First-principles data

Calculations on a neutral O interstitial in Y2Sc3GaN6 (space group C2/m) (36-atom cell, from the pure elements) with LDA (remark: doubtful: it includes the strain energy of another functional's geometry) yield a defect formation enthalpy ΔH$_{f}$ of -1.69 eV. With SevenNet-l3i5 (machine-learned potential), we obtain for the (010) surface of SrYCuS3 (space group P21/m) (7.7 Å film) a specific surface energy of 0.73 J/m².